When Sc2VC3 (space group Pbam, #55) is calculated with r2SCAN, the elastic constant C44 is 139 GPa, the elastic constant C55 is 116 GPa and the elastic constant C66 is 149 GPa.
When Mg2Ni3Ge2 (space group Pmma, #51) is calculated with r2SCAN, the plasma frequency ωp is 3.39 eV, the √⟨v_F²⟩ is 3.98 ×10⁵ m/s, the ρ0λ product is 18.0 ×10⁻¹⁶ Ω m², the lowest Drude plasma frequency is 2.38 eV, the ħω_p (max) is 3.96 eV and the resistivity–mean free path product along the best axis is 14.0 ×10⁻¹⁶ Ω m².
We ran r2SCAN on Ba2ZnSn3 (space group Fmmm, #69) and found that its zinc electric field gradient (Vzz) is 3.53 ×10²¹ V/m², its EFG asymmetry (Zn) is 0.03, its magnitude of the Zn quadrupole coupling constant is 10.4 MHz and its highest pure quadrupole resonance frequency of zinc is 3.13 MHz.
We ran r2SCAN on TiNb2Sn (space group Ama2, #40) and found that its average net Bader charge per Ti atom is 1.01 e, its average net Bader charge per Nb atom is 0.10 e and its average net Bader charge per Sn atom is -1.22 e.